Simulation summary

Calculations on a (100)-oriented surface of Ni2Cu5 [C2/m, No. 12] (12.3 Å film) with PBE yield an average DOS within approximately ±0.2 eV of the Fermi level of 0.612 states/eV per atom.

Calculations on a (010)-oriented surface of Zr2NbMoC4 [C2/m, No. 12] (6.4 Å film) with r2SCAN yield an average DOS within approximately ±0.2 eV of the Fermi level of 0.388 states/eV per atom.

With PBE, we obtain for a (10-10)-oriented surface of MoN [P63/mmc, No. 194] (12.3 Å film) an average DOS within approximately ±0.2 eV of the Fermi level of 0.527 states/eV per atom.

With vdW-DF-C09, we obtain for the (11-20) surface of MnFeNi [P3m1] (6.1 Å film) (remark: doubtful) an average DOS within approximately ±0.2 eV of the Fermi level of 1.606 states/eV per atom.

Calculations on the (001) surface of Ti3CN2 [I4/mmm] (6.4 Å film) with PBEsol yield an average DOS within approximately ±0.2 eV of the Fermi level of 0.313 states/eV per atom.

With PBE, we obtain for a (100)-oriented surface of CoNiGeSi [P21, No. 4] (9.1 Å film) an average DOS within approximately ±0.2 eV of the Fermi level of 0.544 states/eV per atom.

Calculations on the (010) surface of IrPtGeSi [Pmc21] (18.2 Å film) with PBE yield an average DOS within approximately ±0.2 eV of the Fermi level of 0.187 states/eV per atom.

With r2SCAN+rVV10, we obtain for TiSnSe4 [P2/m, No. 10] an average DOS within approximately ±0.2 eV of the Fermi level of 0.239 states/eV per atom.

Calculations on a (11-20)-oriented surface of TaWN2 [P-6m2, No. 187] (8.7 Å film) with r2SCAN+SOC yield an average DOS within approximately ±0.2 eV of the Fermi level of 0.333 states/eV per atom.

With PBE, we obtain for TaVN2 [P-6m2, No. 187] (remark: doubtful) an average DOS within approximately ±0.2 eV of the Fermi level of 0.088 states/eV per atom.

Calculations on 1T-TiSe2 with PBE+D3(BJ) yield an average DOS within approximately ±0.2 eV of the Fermi level of 0.311 states/eV per atom and a mean Fermi velocity ⟨vF⟩ of 4.184 10⁵ m/s.

Calculations on a (100)-oriented surface of AuIn2 [P4/nmm, No. 129] (7.1 Å film) with r2SCAN+rVV10 yield an average DOS within approximately ±0.2 eV of the Fermi level of 0.404 states/eV per atom.

With PBE, we obtain for the (110) surface of fcc Fe [Fm-3m] (9.9 Å film) an average DOS within approximately ±0.2 eV of the Fermi level of 1.351 states/eV per atom, a spin polarisation near the Fermi level of -8.68 % and a max. atomic spin moment ms of 2.904 μB.

Calculations on a (100)-oriented surface of In6Al [C2/m, No. 12] (17.5 Å film) with PBE yield an average DOS within approximately ±0.2 eV of the Fermi level of 0.493 states/eV per atom.

With r2SCAN+rVV10, we obtain for a (110)-oriented surface of zinc-blende TaC (17.0 Å film) an average DOS within approximately ±0.2 eV of the Fermi level of 0.319 states/eV per atom.

Calculations on a (0001)-oriented surface of rhombohedral Bi (7.8 Å film) with r2SCAN yield an average DOS within approximately ±0.2 eV of the Fermi level of 0.144 states/eV per atom.